Simulation summary

- SrPt3Ga2 [#191]: optB88-vdW density of states N(E) averaged over approximately EF ± 0.2 eV 0.257 states/eV per atom
- Ga3AlN3Sb [#160]: optB88-vdW density of states N(E) averaged over approximately EF ± 0.2 eV 0.290 states/eV per atom
- cubic SnO2 [#205], +2.25% shear, axes [110] and [001]: DFT-LDA E_strain 2.037 meV per atom, shear stress component 2.636 GPa
- ZnN6 [#14], +1.5% [010] uniaxial strain, lateral dimensions fixed: HSE06+D3(BJ) computed band gap Eg 4.99 eV
- Mg2Y2LuIn [#164]: DFT (PBEsol) softest optical mode frequency at q = 0 (negative if unstable) 75.47 1/cm
- HfZrSnSe6 [#149]: rVV10 (remark: without LO-TO splitting) highest phonon wavenumber at q = 0 (without LO–TO splitting) 217 1/cm
- β-PdZn [#123]: vdW-DF-C09 density of states N(E) averaged over approximately EF ± 0.4 eV 0.320 states/eV per atom
- Ge3Si5 [R3m], +1.6% uniaxial strain along [0001], other dimensions held: r2SCAN meta-GGA (remark: without LO-TO splitting) highest phonon wavenumber at q = 0 (without LO–TO splitting) 489 1/cm